## VMoSe2Te2 in P-6m2
rVV10 results
remark: without LO-TO splitting
top optical phonon: 312 cm-1

## ZnMoNbTi in P4mm, uniaxially strained by -3% along [001]
PBEsol results
remark: without LO-TO splitting
top optical phonon: 290 cm-1

## InScTe3 in P21/m
r2SCAN results
remark: without LO-TO splitting
top optical phonon: 246 cm-1

## ordered Cd0.875Hg0.125S in P3m1
PET-MAD-S 1.6 (machine-learned potential) results
remark: without LO-TO splitting
top optical phonon: 300 cm-1

## D03 AlCu3, +2% biaxial (111) strain at constant perpendicular cell length
EAM (force field) results
remark: without LO-TO splitting
top optical phonon: 254 cm-1

## InZnGe in P4/nmm
HSE06 results
remark: without LO-TO splitting
top optical phonon: 148 cm-1

## Ga3Fe2Ti3 in P-62m
r2SCAN results
remark: without LO-TO splitting
top optical phonon: 285 cm-1

## Al2GaSc3N6 in P-3m1
PBEsol results
remark: without LO-TO splitting
top optical phonon: 735 cm-1